First-principles data

Within r2SCAN, an O atom (bonded to 1 In, 1 Ga and 1 Zn; 3.03 Å from the defect) at an O vacancy holding one H (charge +1; as H on metal; the missing O was bonded to 1 In and 3 Zn; nearest metals Zn at 1.9 Å, Zn at 2.0 Å, In at 2.0 Å, Zn at 2.8 Å and Zn at 3.3 Å) in glassy InGaZnO$_{4}$ (remark: not checked against measurements; a learned potential made the glass; includes a lasting rearrangement of the glass; without the cell's charged background, about 0.2 eV higher per unit of positive charge; with the core hole its sign may differ) is found to have an initial-state O 1s binding-energy shift (relative to its element's mean in the defect-free film) of 0.18 eV and an initial-state O 1s binding-energy shift (relative to the same atom without the defect) of 0.17 eV.